Computed values

Q: What does DFT-PBEsol give for the Hf₄CN₃ (112̄0) surface [#164] (7.9 Å thick layer)?
A: The N(E) within ~0.2 eV of E_F is 0.557 states/eV per atom.